Computed values

bare m-HfO$_2$(001) surface, etch step CH3F(g) → CH3 (on 1 O) + F (on 2 Hf) (CH3F breaking its C-F bond), 1.06 nm² cell; r²SCAN+rVV10 (remark: the surface is metastable, as it has a lower form); Bader charge of the reacting Hf atom at the transition state: 2.71 e; Bader charge of the reacting O atom at the transition state: -1.25 e; Bader charge of the reacting C atom at the transition state: 0.14 e; Bader charge of the reacting F atom at the transition state: -0.72 e
Pt (111), bare, reaction Hf(OtBu)4 → Hf(OtBu)3* + OtBu* (Hf(OtBu)4 = tetrakis(tert-butoxo)hafnium), 1.67 nm² cell; r²SCAN+rVV10 (remark: its electronic state is in doubt; the saddle may be that of another motion); Bader charge of the reacting Hf atom at the transition state: 2.49 e; Bader charge of the reacting O atom at the transition state: -0.96 e